TaNb7C4N4 in C2 / GGA-PBEsol / E$_f$ -0.83 eV atom⁻¹